Compound  Space group  Case  Functional  Remark  Result  measured
YScAg4  C2/m  -  PBEsol  -  density of states N(E) averaged over approximately EF ± 0.2 eV 0.406 states/eV per atom  -
half-Heusler GePtTi  -  under uniaxial strain of +1.5% in the [110] direction, other dimensions fixed  GW (G₀W₀@HSE06)  -  theoretical Eg 1.38 eV  -
AsO4Y  #88  constrained to the ScAsO4 lattice  r2SCAN  -  lowest ω_opt(Γ) (< 0 if imaginary) 163.9 1/cm  -
CsNaPdH2 (cesium sodium palladium hydride)  #107  -  r2SCAN  doubtful: two programs disagree under PBEsol  mean clamped-ion dielectric constant 6.548; direction-averaged n(0) 2.559  -
intermetallic TaVWRu  #99  uniaxial [110] strain of -3%  PET-MAD-S 1.6 (machine-learned potential)  -  lowest ω_opt(Γ) (< 0 if imaginary) 122.0 1/cm  -
VTa2B2 (vanadium tantalum boride)  #127  -  r2SCAN-L  -  density of states N(E) averaged over approximately EF ± 0.2 eV 0.315 states/eV per atom  -
zinc-blende GaSb  -  2 GPa  PBEsol  -  a 6.040 Å; density 5.773 g/cm³; average distance from each atom to its closest neighbor 2.615 Å; shortest bond length from Sb to its first coordination sphere 2.615 Å; longest Sb bond length in the first coordination shell 2.615 Å; volume change -3.506 %  GaSb (sphalerite, F-43m) at ambient pressure: density = 5.65 g/cm³ (X-ray density); GaSb (zincblende, F-43m) at ambient pressure: a = 6.13 Å
BaIr2As2 (barium iridium arsenide)  #139  -  PET-OMat-S (machine-learned potential)  -  arithmetic mean of the Voigt and Reuss shear moduli 38.31 GPa; E_VRH 99.43 GPa; elastic tensor component C11 166.9 GPa; elastic tensor component C12 59.08 GPa; elastic tensor component C13 54.60 GPa; elastic tensor component C33 95.60 GPa  -
CaCdGe (calcium cadmium germanide)  #129  constrained to the CaMgGe lattice  HSE06  -  lowest ω_opt(Γ) (< 0 if imaginary) 80.54 1/cm  -
Sc3GaN (scandium gallium nitride)  #221  -  LDA  without LO-TO splitting  highest Γ-point phonon frequency 555 1/cm  -
CGe3Si2  #156  (10-10) in-plane biaxial strain of -0.5%  PBEsol  -  density of states N(E) averaged over approximately EF ± 0.2 eV 0.090 states/eV per atom; strain energy 0.557 meV per atom; ⟨σ∥⟩ (tension positive) -1.007 GPa  -
MnSb2 (manganese antimonide)  #140  -  SCAN  -  magnetic moment 1.17 μB per atom  -
ordered Cd0.8Zn0.2S0.6Se0.4  #160  -  HSEsol  -  theoretical minimum direct band gap 1.676 eV; hole effective mass (harmonic mean over directions) 0.391 m_0  -
La2Au3Si (lanthanum gold silicide)  #25  -  r2SCAN  -  density of states N(E) averaged over approximately EF ± 0.2 eV 0.604 states/eV per atom; Drude ħω_p (rms average over x, y and z) 3.463 eV; (ρλ)_avg over directions 18.96 10⁻¹⁶ Ω m²  -
Hf3PtS3Se5  #156  -  HSE06  -  theoretical minimum direct band gap 1.670 eV; hole effective mass (harmonic mean over directions) 0.279 m_0  -
CaMg2S3 (calcium magnesium sulfide)  #71  -  vdW-DF  -  volume 20.5 Å³/atom  -
MoRu4Co  R3  +0.8% biaxial strain in the (0001) plane  PBEsol  -  lowest ω_opt(Γ) (< 0 if imaginary) 151.3 1/cm  -
intermetallic HfRuAl2  #119  -  HSE06  -  theoretical Eg 0.47 eV  -
In5AlAs6 (indium aluminum arsenide)  #146  -  PBEsol  doubtful: the gap is so narrow that the bands may be crossed or inverted  theoretical minimum direct band gap 0.017 eV  -
RaAuSeF  P4/nmm  on the lattice of RaAuSF  r2SCAN  -  theoretical Eg 0.68 eV  -
intermetallic Ni3Al2Sn  #164  -  HSE06  without LO-TO splitting  highest Γ-point phonon frequency 297 1/cm  -
intermetallic HfZr2Ru3  #123  -  MS2  doubtful: it includes the strain energy of another functional's geometry  heat of formation -0.74 eV per atom  -
Mg3InGaO6  R3m  -  r2SCAN  doubtful  hole effective mass (harmonic mean over directions) 2.227 m_0  -
Cd3Zn3S5Se  P3m1  -  Stillinger-Weber (force field)  -  lowest ω_opt(Γ) (< 0 if imaginary) 42.48 1/cm  -
GaAl6As7  I-4m2  -  PET-OMat-S (machine-learned potential)  -  volume 23.6 Å³/atom  -
cubic perovskite BaMoO3  Pm-3m  -0.5% uniaxial strain along [001]  r2SCAN  -  lowest ω_opt(Γ) (< 0 if imaginary) 144.7 1/cm  -
GaAl2Sb3 (gallium aluminum antimonide)  #21  -  PET-OMAD-S (machine-learned potential)  -  volume 28.9 Å³/atom  -
ordered K0.5Na0.5TaO3  #225  -  MGGAC  -  theoretical Eg 2.85 eV  -
Lu2S2Se  #71  -  PET-MAD-S 1.6 (machine-learned potential)  -  arithmetic mean of the Voigt and Reuss shear moduli 34.56 GPa; E_VRH 85.39 GPa; Poisson's ratio (Voigt–Reuss–Hill average) 0.236; polycrystalline longitudinal sound velocity 3.943 km s⁻¹; polycrystalline transverse sound velocity 2.319 km s⁻¹; Debye temperature derived from elastic moduli 260.0 K  -
intermetallic TaAl  #63  -  MS0  -  theoretical Eg 0.00 eV  TaAl (phase not stated): band gap = 0 eV (metallic, no gap)
LiCo2GaSe4  I-42m  -  PBEsol  without LO-TO splitting  highest Γ-point phonon frequency 384 1/cm  -
ordered AlAs0.5Sb0.5  #156  -  PBEsol  -  polycrystalline transverse sound velocity 2.837 km s⁻¹; Debye temperature derived from elastic moduli 317.8 K  -